{"compound": "V2SiO4", "space_group": "Fd-3m", "method": "r2SCAN+U", "calculated density [g/cm³]": 4.61, "energy relative to the most stable decomposition products [meV/atom]": -43}
{"compound": "Na₆CeO₅", "space_group": "I4mm", "method": "HSE", "calculated direct band gap [eV]": 4.08, "calculated band-gap energy (incl. SOC) [eV]": 4.03}
{"compound": "Co₃Pt₅", "space_group": "Cmmm", "method": "r²SCAN", "volume [Å3/atom]": 14.0}
{"compound": "Rb₇O₃F", "space_group": "Cmcm", "method": "diffusion Monte Carlo on cohesion (with LDA's fixed nodes)", "DMC atomization energy per atom [eV per atom]": 2.74}